Calculated properties

Pd3NiGe4 (Pm) (under 7.5 GPa pressure) was studied in PBEsol, where its density of states within about 0.2 eV of the Fermi level equals 0.262 states/eV per atom.